Computed values

With DFT-PBEsol, we obtain for Bi_Pb (site 3 of 5) in monoclinic PZT 60/40 in Cm (1 of 5 replaced) a length of lattice vector a of 17.70 Å, a unit cell dimension b of 5.710 Å, a lattice constant c of 7.070 Å, a doped-site bond distance d_avg, averaged over the 3 nearest neighbours of 2.332 Å and a change in average atomic volume of 0.361 %.

With DFT-PBEsol, we obtain for the (110) facet of cubic carbon in Fd-3m (H-capped slab of thickness 7.5 Å) an E_vac − E_VBM of 3.21 eV.

With PET-OMat-S (machine-learned potential), we obtain for MgZn3Se4 in Pm-3m an elastic Debye temperature θ_D of 314.1 K.

With DFT-PBE, we obtain for monoclinic niobium diarsenide in C2/m (remark: doubtful: it includes the strain energy of another functional's geometry) an E_form of -0.51 eV/atom.

With DFT-PBE, we obtain for the (11-20) facet of rhombohedral RuRh in R-3m (thickness t = 4.0 Å) a near-Fermi-level density of states (DOS, window half-width ≈ 0.2 eV) of 1.607 states/eV per atom.

Calculations on rhombohedral elemental antimony with DFT (r2SCAN) (remark: doubtful) yield a near-Fermi-level density of states (DOS, window half-width ≈ 0.2 eV) of 0.057 states/eV per atom.

With MACE-MPA-0 (machine-learned potential), we obtain for the (110) facet of orthorhombic Fe₂CoNiB₂ in Fmm2 (thickness t = 3.6 Å) a surface energy σ of 2.49 J/m².

With DFT-PBE, we obtain for N_O (site 1 of 3) in orthorhombic ditantalum pentoxide in Cmmm (1 of 20 replaced) a length of lattice vector a of 3.868 Å, a unit cell dimension b of 13.15 Å, a lattice constant c of 3.889 Å, a doped-site bond distance d_avg, averaged over the 2 nearest neighbours of 1.997 Å and a change in average atomic volume of 0.148 %.

Calculations on Zr2SnSiO8 in P-1 with rigid-ion Morse (force field) yield a Voigt–Reuss–Hill shear modulus of 118.9 GPa, a polycrystalline Young's modulus (Hill) of 308.1 GPa and a largest normal-mode wavenumber at the simulation cell's Brillouin-zone center of 953.0 cm⁻¹.

Calculations on tetragonal ZrTiCoSi₂ in I-4m2 with DFT-PBE yield a near-Fermi-level density of states (DOS, window half-width ≈ 0.4 eV) of 0.823 states/eV per atom, a spin polarization ratio near the Fermi energy of 23.81 % and a maximum spin magnetic moment on a single atom of 0.688 μ_B.

With PBE+D3(BJ), we obtain for a sheet of CdGeI4 in Pm (3 layers) a calculated band gap E_g of 1.88 eV.

With AM05, we obtain for v_Ag× (site 3 of 3) in monoclinic MgAg₂ in C2/m (36 atoms/cell) a near-Fermi-level density of states (DOS, window half-width ≈ 0.4 eV) of 0.314 states/eV per atom.